a mean-field microkinetic model on optB88-vdW//rev-vdW-DF2 (worse than guessing on published processes) predicts that thermal Cu ALD on Cu(111) using Cu(P(CH3)3)Cp followed by H2 (doses: 10 Pa for 2 s then 100 Pa for 10 s, with 5 s purges) (remark: this model missed its lab check; the precursor already loosens a ligand as it lands; the model has no sink for the precursor's carbon, so any that stays limits growth; self-limited growth) has a net Cu growth per cycle (200 °C) of 2.2 atoms/nm², a net Cu growth per cycle (300 °C) of 3.4 atoms/nm² and a net Cu growth per cycle (400 °C) of 4.3 atoms/nm².